crystal & system & theory & remark & result & observed \\
\hline
F-43m InP(110)/F-43m GaAs(110) stack & - & r2SCAN+rVV10 with dielectric-dependent hybrid r2SCAN band edges & this method missed its lab check & electron barrier from the substrate into the film -0.17 eV & the interface of InP with GaAs: conduction band offset 0.43 eV (in size) \\
a-HfO2 covered by IrNb & - & r²SCAN & a learned potential made the glass & workfunction of the detached gate metal 3.865 eV; unrelaxed W_sep 3.324 J/m^2 & - \\
interfacial Bi_Si in the C49-TiSi2(010)/Si(001) contact & 0.84×10¹⁴ per cm² & r²SCAN & the contact is strongly strained; the reference site may not be converged; an idealized interface; this method failed its lab check & segregation energy relative to bulk silicon -0.95 eV; interface segregation energy relative to bulk C49-TiSi2 -2.76 eV & - \\
film of GdB2 on ZnO(000-1) & - & r²SCAN & - & interfacial energy σ -4.48 J/m^2 & - \\